First-principles data

crystal; symmetry; system; theory; Co vacancy formation energy with RPA correction [eV]
Co3Ni2; R-3m; neutral Co vacancy; r2SCAN with the RPA's correction; 1.92